DFT results

| Compound | Symmetry | Case | Functional | Remark | Result |
|---|---|---|---|---|---|
| AuK4P2Rb | R-3m, rhombohedral | - | MACE-MPA-0+D3(BJ) (machine-learned potential) | - | min. optical phonon freq. at Γ (imag. as negative) 45.25 cm⁻¹ |
| AsB4N2P | P3m1, trigonal | pressure: 3 GPa | rSCAN | - | D(E) averaged from about 0.2 eV below to about 0.2 eV above E_F 0.053 states/eV per atom |
| Cd3Hg2Te5 | R3m, rhombohedral | - | GGA-PBEsol | - | formation energy from the elements -0.29 eV/atom |
| BeCdS4Zn2 | P3m1, trigonal | strained +2.25% in shear between [1-100] and [0001] | r2SCAN+D3(BJ) | - | calculated E_g (direct) 2.333 eV |
| Cu3Ir6MgZn2 | Cmm2, orthorhombic | - | SOGGA | - | average volume per atom 13.5 Å³ per atom |
| MgCdSSe | P3m1 | at 4 GPa | GGA-PBEsol | - | average volume per atom 23.7 Å³ per atom |
| Pt2Ta | Immm, orthorhombic | strained +1.2% in shear between [100] and [010] | PET-MAD-S 1.6 (machine-learned potential) | without LO-TO splitting | top zone-centre optical mode 166 cm⁻¹ |
| PtRhY | Imma, orthorhombic | - | r²SCAN | - | calculated E_g 0.00 eV |
| Ag3Te4V | P-43m, cubic | - | GGA-PBEsol | doubtful | electron effective mass 2.78 m₀ |
| RhScZn4 | F-43m, cubic | ε_[001] = -1.2%, uniaxial | GGA-PBEsol | - | min. optical phonon freq. at Γ (imag. as negative) 91.88 cm⁻¹ |
| BrOSr | C2/m, monoclinic | pressure: 1.5 GPa | PET-MAD-S 1.6+D3(BJ) (machine-learned potential) | - | average volume per atom 22.4 Å³ per atom |
| CdS4Zn3 | R3m, rhombohedral | pressure: 1.5 GPa | PET-MAD-S 1.6 (machine-learned potential) | - | average volume per atom 20.5 Å³ per atom |
| In4NSb3 | P3m1 | - | r²SCAN | - | formation energy from the elements 0.09 eV/atom |
| AlCu2Mg8Zn | P422, tetragonal | - | GGA-PBEsol | - | D(E) averaged from about 0.4 eV below to about 0.4 eV above E_F 0.366 states/eV per atom; maximum phonon frequency at Γ (simulation cell) 301.3 cm⁻¹; mixing energy relative to Mg4CuZn and Mg4CuAl in the I422 structure 1.135 meV atom⁻¹ |
| Al2Ga2In3P7 | R3m, rhombohedral | - | HSE | - | calculated E_g 1.94 eV |
| Br3Hg | C2, monoclinic | - | WC | doubtful: it relaxed to a cell whose proportions differ from the given one's by over 8%; without LO-TO splitting | top zone-centre optical mode 196 cm⁻¹ |
| Ge5Si | P3m1, trigonal | ε_[0001] = +1.6%, uniaxial | r²SCAN | - | energy relative to the unstrained structure 2.604 meV atom⁻¹; axial stress under uniaxial loading (tensile positive) 2.544 GPa |
| InHgBi2P2 | Pm | - | PET-OMat-S (machine-learned potential) | - | min. optical phonon freq. at Γ (imag. as negative) 37.34 cm⁻¹ |
| In2B3P5 | Imm2 | on the lattice of Ga2B3P5 | r²SCAN | - | average nearest-neighbour interatomic distance 2.019 Å; avg. NN distance at the In site (4 neighbors) 2.409 Å |
| MgBeCd4Se2Te4 | C2 | - | GGA-PBEsol | - | average volume per atom 29.4 Å³ per atom |
| CdMg2SeTe3Zn | Pmm2, orthorhombic | - | vdW-DF3-opt1 | - | average volume per atom 30.5 Å³ per atom |
| Ba2BiO6Ta | C2/m, monoclinic | - | GGA-PBEsol | - | average volume per atom 15.5 Å³ per atom |
| InGa3N4 | P-43m | - | PET-OMAD-S (machine-learned potential) | - | average volume per atom 12.3 Å³ per atom |
| Ge2HfO4 | P42/mbc, tetragonal | - | GGA-PBEsol | - | bulk modulus B_0 67 GPa |